DFT results

When the (041) surface of KZnScTe3 in Cmcm is calculated with r²SCAN (remark: perhaps lowered by a distortion), the surface energy per unit area is 0.30 J/m².

When the (0001) surface plane of rosiaite-type manganese(II) antimonate is calculated with r²SCAN, the surface energy per unit area is 0.68 J/m².

When the (101) surface of Zr12Tl3Sn in Pmmm is calculated with r²SCAN, the surface energy per unit area is 1.63 J/m².

When the (110) surface plane of YMoB4 in Pbam is calculated with r²SCAN, the surface energy per unit area is 2.74 J/m².

We ran r²SCAN on the (001) surface of AgMnInTe3 in I-42d and found that its surface energy per unit area is 0.48 J/m².

When the (011) surface of Ba3Ge2B6O16 in P-1 is calculated with r²SCAN, the surface energy per unit area is 0.63 J/m².

We ran r²SCAN on the (121) surface plane of La3In5O12 in Pm and found that its surface energy per unit area is 1.22 J/m².

We ran r²SCAN on the (210) surface plane of ordered Mg0.25Cd0.25Zn0.5S in Pc and found that its surface energy per unit area is 0.51 J/m².

We ran r2SCAN+D4 on the (10-17) surface of Bi4Te3Se3 in R3m and found that its surface energy per unit area is 0.44 J/m².

When the (20-1) surface of InAlTe3 in Cc is calculated with r²SCAN, the surface energy per unit area is 0.37 J/m².

We ran r²SCAN on the (130) surface plane of BiMg2O2(PO4) in Cmcm and found that its surface energy per unit area is 0.86 J/m².

We ran r²SCAN on the (113) surface plane of Rb3CuO2 in P4_12_12 (remark: may be polar) and found that its surface energy per unit area is 0.38 J/m².

When the (010) surface plane of SnAs4O12 in Pbcn is calculated with r²SCAN (remark: perhaps lowered by a distortion), the surface energy per unit area is 0.69 J/m².

We ran r²SCAN on the (101) surface plane of Sc3RuC4 in Immm and found that its surface energy per unit area is 2.14 J/m².

When the (102) surface plane of KBaAg2Te4 in I4mm is calculated with r2SCAN+rVV10, the surface energy per unit area is 0.48 J/m².

We ran r²SCAN on the (20-1) surface plane of Sc5O7 in C2/m and found that its surface energy per unit area is 1.25 J/m².

When the (11-20) surface plane of rhombohedral lead niobate in R3m is calculated with r²SCAN, the surface energy per unit area is 0.95 J/m².

We ran r²SCAN on the (011) surface plane of CrFe2As6 in P2/m and found that its surface energy per unit area is 1.30 J/m².

We ran r2SCAN+rVV10 on the (102) surface plane of InSn2Br5 in I4/mcm and found that its surface energy per unit area is 0.20 J/m².

When the (101) surface plane of Nb3B3C in Cmcm is calculated with r2SCAN+rVV10, the surface energy per unit area is 2.70 J/m².

We ran r²SCAN on the (410) surface plane of Ba6ZrO8 in Fm-3m and found that its surface energy per unit area is 0.58 J/m².

We ran r²SCAN on the (010) surface plane of Y2InSn3 in Cmmm and found that its surface energy per unit area is 0.75 J/m².

When the (210) surface plane of CsCl-type RuGa is calculated with r²SCAN, the surface energy per unit area is 2.19 J/m².

We ran r²SCAN on the (061) surface plane of Dy2Ni2Cd3 in Cmmm (non-spin-polarized) and found that its surface energy per unit area is 1.06 J/m².

When the (111) surface plane of Ta6Cu8Be15 in Fm-3m is calculated with r²SCAN, the surface energy per unit area is 2.72 J/m².

We ran r²SCAN on the (111) surface plane of ordered V3Ge0.5Si0.5 in Pm-3 and found that its surface energy per unit area is 2.48 J/m².

When the (100) surface of Lu2SiO5 in P21/c is calculated with r²SCAN, the surface energy per unit area is 0.78 J/m².

We ran r²SCAN on the (20-1) surface of Ba2BiTaO6 in C2/m and found that its surface energy per unit area is 0.71 J/m².

When the (112) surface plane of SrRhCd2 in Cmcm is calculated with r²SCAN, the surface energy per unit area is 0.79 J/m².

When the (101) surface plane of lithium persulfide in P4_2/mnm is calculated with r²SCAN, the surface energy per unit area is 0.31 J/m².

We ran r²SCAN on the (112) surface plane of GdCuAl3 in I4mm and found that its surface energy per unit area is 1.36 J/m².

We ran r2SCAN+rVV10 on the (1-10) surface plane of NbSb3O7 in P-1 and found that its surface energy per unit area is 0.57 J/m².